{"compound": "Ti2MnFe9N3", "space_group": "P-3m1", "method": "GGA-PBEsol", "formation enthalpy [eV per atom]": -0.3}
{"compound": "Sn2GeSeTe2", "space_group": "P3m1", "method": "PET-OMat-S (machine-learned potential)", "formation enthalpy [eV per atom]": -0.3}
{"compound": "Sn3SiGe3C", "space_group": "P3m1", "method": "SCAN", "remark": "doubtful: it includes the strain energy of another functional's geometry", "formation enthalpy [eV per atom]": 0.6}
{"compound": "SnGe2W3O15", "space_group": "Cm", "method": "GGA-PBEsol", "formation enthalpy [eV per atom]": -1.8}